First-principles data

compound & symmetry & experiment & theory & result \\
\hline
hcp Y & P63/mmc & density = 4.47 g/cm³ (hcp, 298 K), cohesive energy = 423.6 kJ/mol, or 4.39 eV per atom & r2SCAN & calculated density 4.37 g/cc; energy relative to competing phases 0 meV atom⁻¹; cohesive energy of the solid 4.13 eV per atom; density of states at the Fermi energy 0.86 per eV per atom \\
orthorhombic NbPd$_6$Ag(001) & Cmmm, orthorhombic & - & r2SCAN & specific surface energy 1.47 J/m2 \\
zinc monoselenide(110) & - & surface energy = 0.6 J/m² ((110) face, fracture energy, fracture experiments) & r2SCAN+rVV10 & specific surface energy 0.56 J/m2 \\
trigonal Y$_3$Zr$_2$N$_4$ & P$\bar{3}$m1, trigonal & - & r2SCAN+rVV10 & calculated density 6.17 g/cc; energy relative to competing phases 44 meV atom⁻¹; cohesive energy of the solid 6.71 eV per atom; density of states at the Fermi energy 0.22 per eV per atom \\
orthorhombic HfPdGe(210) & Pnma, orthorhombic & - & r2SCAN & specific surface energy 1.60 J/m2 \\
triclinic Pb$_{15}$MnS$_{48}$ & P1, triclinic & - & r2SCAN+rVV10 & net spin moment 0.00 μB per atom \\
tetragonal lead zirconate titanate 50/50 & P4mm, tetragonal & - & r2SCAN+U & volume per atom 13.8 Å^3/atom \\
tetragonal TiCo$_4$Be$_3$ & P4/mmm, tetragonal & - & r2SCAN & calculated density 6.73 g/cc; energy relative to competing phases 12 meV atom⁻¹; cohesive energy of the solid 4.62 eV per atom; density of states at the Fermi energy 0.38 per eV per atom \\